Computed values

[r2SCAN+rVV10] rhombohedral TiSeS [R3m, No. 160]: bulk over shear modulus = 2.02, longitudinal sound speed = 3.82 km/s, transverse sound speed = 2.08 km/s, mean sound speed = 2.32 km/s, Debye temperature = 249 K, minimum lattice thermal conductivity = 0.58 W/(m K)
[r2SCAN] tetragonal SmMn2Si2 [I4/mmm, No. 139] (remark: metallic, and in good metals electrons carry most of the heat): bulk over shear modulus = 1.35, longitudinal sound speed = 5.54 km/s, transverse sound speed = 3.38 km/s, mean sound speed = 3.74 km/s, Debye temperature = 430 K, minimum lattice thermal conductivity = 1.0 W/(m K)